DFT results

[transition-state theory on CCSD(T)//PBE0-D3(BJ)] gas-phase reaction SnH3(iBu) → SnH4 + Me2C=CH2 (remark: not checked against measurements): log10(k∞/s⁻¹) at 200 °C = -22.5, log10(k∞/s⁻¹) at 300 °C = -16.2, log10(k∞/s⁻¹) at 400 °C = -11.9
[transition-state theory on CCSD(T)//PBE0-D3(BJ)] gas-phase reaction TeH(OEt) → TeH2 + MeCHO (remark: not checked against measurements): log10(k∞/s⁻¹) at 200 °C = -15.2, log10(k∞/s⁻¹) at 300 °C = -10.2, log10(k∞/s⁻¹) at 400 °C = -6.7
[transition-state theory on CCSD(T)//PBE0-D3(BJ)] the gas-phase reaction InH2(OiPr) → InH + iPrOH (remark: not checked against measurements): log10(k∞/s⁻¹) at 200 °C = -6.4, log10(k∞/s⁻¹) at 300 °C = -3.0, log10(k∞/s⁻¹) at 400 °C = -0.6
[transition-state theory on CCSD(T)//PBE0-D3(BJ)] gas-phase reaction ZnCl(OtBu) → ZnCl(OH) + Me2C=CH2 (remark: not checked against measurements): log10(k∞/s⁻¹) at 200 °C = -14.1, log10(k∞/s⁻¹) at 300 °C = -9.2, log10(k∞/s⁻¹) at 400 °C = -5.7
[transition-state theory on ωB97M-V] gas-phase reaction Zr(MeCp)(OiPr)3 → Zr(MeCp)H(OiPr)2 + Me2CO (remark: not checked against measurements; the saddle lies below the separated products): log10(k∞/s⁻¹) at 200 °C = -8.6, log10(k∞/s⁻¹) at 300 °C = -4.9, log10(k∞/s⁻¹) at 400 °C = -2.4
[transition-state theory on CCSD(T)//PBE0-D3(BJ)] gas-phase reaction Te(OiPr)2 → TeH(OiPr) + Me2CO (remark: not checked against measurements): log10(k∞/s⁻¹) at 200 °C = -6.9, log10(k∞/s⁻¹) at 300 °C = -3.3, log10(k∞/s⁻¹) at 400 °C = -0.7
[transition-state theory on PBE0-D3(BJ)] the gas-phase reaction HfCl3(NEt2) → HfCl3(NHEt) + C2H4 (remark: not checked against measurements): log10(k∞/s⁻¹) at 200 °C = -21.8, log10(k∞/s⁻¹) at 300 °C = -15.7, log10(k∞/s⁻¹) at 400 °C = -11.3
[transition-state theory on ωB97M(2)//PBE0-D3(BJ)] gas-phase reaction ZnMeEt → ZnHMe + C2H4 (remark: not checked against measurements): log10(k∞/s⁻¹) at 200 °C = -8.8, log10(k∞/s⁻¹) at 300 °C = -5.0, log10(k∞/s⁻¹) at 400 °C = -2.3
[transition-state theory on ωB97M(2)//PBE0-D3(BJ)] gas-phase reaction SeH(OtBu) → SeH(OH) + Me2C=CH2 (remark: not checked against measurements): log10(k∞/s⁻¹) at 200 °C = -11.3, log10(k∞/s⁻¹) at 300 °C = -6.9, log10(k∞/s⁻¹) at 400 °C = -3.7
[transition-state theory on ωB97M-V//PBE0-D3(BJ)] the gas-phase reaction Nb(OiPr)5 → NbH(OiPr)4 + Me2CO (remark: not checked against measurements; the saddle lies below the separated products): log10(k∞/s⁻¹) at 200 °C = -3.9, log10(k∞/s⁻¹) at 300 °C = -1.0, log10(k∞/s⁻¹) at 400 °C = 1.1
[transition-state theory on PBE0-D3(BJ)] gas-phase reaction Cu(NEt2) → CuH + EtN=CHMe (remark: not checked against measurements): log10(k∞/s⁻¹) at 200 °C = -2.2, log10(k∞/s⁻¹) at 300 °C = 0.5, log10(k∞/s⁻¹) at 400 °C = 2.4
[transition-state theory on ωB97M-V//PBE0-D3(BJ)] gas-phase reaction La(NMe2)3 → LaH(NMe2)2 + MeN=CH2 (remark: not checked against measurements; the saddle lies below the separated products): log10(k∞/s⁻¹) at 200 °C = -1.2, log10(k∞/s⁻¹) at 300 °C = 2.5, log10(k∞/s⁻¹) at 400 °C = 5.0